DFT results

PBEsol run on Al2PbS4 [I422, tetragonal] finished: density ρ = 4.12 g/cm³; vs lab value: Al2PbS4 (tetragonal): density 4.08 g/cm³ (X-ray density)
r²SCAN run on SrSm2S2F4 [P4/nmm] finished: volume per atom = 17.7 A^3/atom
r2SCAN+rVV10, against HSE06's band edges run on LaNaPo2 [R-3m, rhombohedral], hydrogen in an interstitial position finished: E_C − E_D = 1.17 eV, acceptor level of interstitial hydrogen above the valence-band maximum = 0.55 eV, ionisation energy of the defect's deepest level with respect to the closer band edge = 0.55 eV
r²SCAN run on Nb4Li3KO8 [P-3m1, trigonal] finished: enthalpy of formation = -2.53 eV atom⁻¹
PBE hop and exchange barriers with kinetic Monte Carlo run on Cu on Pd(100) at −2% strain, at 485 K and 10 ML/s finished: atoms incorporated in the seed via site exchange = 0.2 %
r²SCAN run on ReGa3 [Cmcm] finished: density ρ = 10.19 g/cm³, energy above the convex hull of competing phases = 80 meV atom⁻¹, energy of cohesion = 4.07 eV atom⁻¹, DOS at E_F = 0.07 per eV per atom
r2SCAN+rVV10 run on Ag4BrCl3 [Pm-3m] finished: net magnetic moment μ = 0.00 Bohr magnetons per atom
VASP (LDA) run on mercury ejected from its site in the GaAs lattice finished: displacement energy E_d = 8.80 eV, threshold electron energy E_th for atomic displacement = 530 keV, Frenkel energy = 3.86 eV, activation energy for return = 0.125 eV
r²SCAN run on PbFCl-type EuOCl (remark: the magnetic order is undecided) finished: maximum on-site magnetic moment = 6.00 μB, saturation magnetization = 1.31 T, magnitude of the spin polarisation of the Fermi-level density of states = 100 %, energy of the lowest non-ferromagnetic order relative to the ferromagnetic state = 1 meV per magnetic atom
Our DFT code (r2SCAN) run on ZnTe grown at 1000 °C (anion share 0.3) with P at a doping level of 10^18.8 cm⁻³ finished: log10 p (cm^-3) = 18.83, common logarithm of the compensating charge per cubic centimetre = 13.02
the study of doping limits (r2SCAN+rVV10, against HSE06's band edges) run on Tl2Sn2S3 [C2/c] finished: n-type dopability limit below the conduction-band minimum (CBM) = 0.03 eV, p-type doping limit above the VBM = 0.60 eV
r²SCAN run on CaAgSi [Imm2] finished: density ρ = 4.75 g/cm³, energy above the convex hull of competing phases = 1 meV atom⁻¹, energy of cohesion = 3.65 eV atom⁻¹, DOS at E_F = 0.26 per eV per atom
r²SCAN run on Ru2AcB2 [I4/mmm, tetragonal] finished: enthalpy of formation = -0.49 eV atom⁻¹
PBEsol run on Si(111) with 1/3 ML each of As, H and Sb under +1.4% strain finished: ΔE of the grafting reaction = -0.412 eV per site
r²SCAN run on SiB2O5 [C2, monoclinic] finished: enthalpy of formation = -2.69 eV atom⁻¹
r2SCAN+rVV10 run on ThZr3Sb [I4/mmm], no spin finished: volume per atom = 25.6 A^3/atom
rev-vdW-DF2 run on Ac2PbI2 [P-3m1, trigonal] finished: computed minimum direct band gap = 0.40 eV
Our DFT code (LDA) run on ZrN on 1.8 nm HfO2 and 0.7 nm SiO2, oxygen plane with 3 vacant, contact plane with 4 vacant, second plane with 2 O finished: threshold voltage V_th = 0.0261 V, channel charge density = 10.7 10¹²/cm², effective WF = 4.23 eV, W_sep = 7.58 J/m2
r2SCAN+rVV10 run on ZnO [F-43m] finished: density ρ = 5.78 g/cm³, energy above the convex hull of competing phases = 9 meV atom⁻¹, energy of cohesion = 3.92 eV atom⁻¹; vs lab value: ZnO (P63mc): density 5.6 g/cm³ (pigment), cohesive energy 728.18 kJ/mol (atomisation enthalpy at 298 K)
G0W0@r2SCAN run on Be4TeSe3 [R3m, rhombohedral], start: r²SCAN finished: minimum direct G0W0 band gap (r2SCAN starting point) = 4.10 eV, E_g,dir − E_g (G0W0 on r2SCAN) = 0.91 eV
r²SCAN run on ErLuNi2I [P63mc] finished: average surface energy of the equilibrium crystal shape = 0.70 J/m2, Wulff area fraction of the main facet family = 53 %, equilibrium morphology flatness = 2.64, elongation of the crystal's equilibrium form = 1, degree of sphericity of the equilibrium crystal habit = 0.80, E_form (5 nm NP) = -0.560 eV atom⁻¹
r2SCAN+rVV10 run on Rh2LaSi2 [I4/mmm, tetragonal] finished: net magnetic moment μ = 0.00 Bohr magnetons per atom
r²SCAN run on Al8Pd4Y [I4/mmm, tetragonal] finished: density ρ = 5.82 g/cm³, energy above the convex hull of competing phases = 38 meV atom⁻¹, energy of cohesion = 4.54 eV atom⁻¹, DOS at E_F = 0.25 per eV per atom
r²SCAN run on cubic Li2S finished: net magnetic moment μ = 0.00 Bohr magnetons per atom
r²SCAN run on ZrBaRa2O5 [P4/mmm, tetragonal] finished: volume per atom = 18.9 A^3/atom
PBE run on LuB [Cmcm, orthorhombic] finished: volume per atom = 16.6 A^3/atom
RPBE against the same mixture run on Cu12La7Sr5O36 [C2, monoclinic], compare: mixture finished: RPBE energy relative to the mixture of competing phases = 95 meV atom⁻¹
r2SCAN+rVV10 run on Ni2CsP2 [I4/mmm, tetragonal] finished: density ρ = 5.06 g/cm³, energy of cohesion = 4.12 eV atom⁻¹, DOS at E_F = 0.43 per eV per atom
HSE06 run on HfNI [R-3m, rhombohedral] finished: computed minimum direct band gap = 2.97 eV
r²SCAN run on BeCa2H6 [Fm-3m, cubic] finished: enthalpy of formation = -0.48 eV atom⁻¹
r²SCAN run on BaPuN2 [R-3m] finished: enthalpy of formation = -1.18 eV atom⁻¹
r²SCAN run on BaCaMgGe2 [Amm2], (001) surface finished: surface energy γ = 0.23 J/m2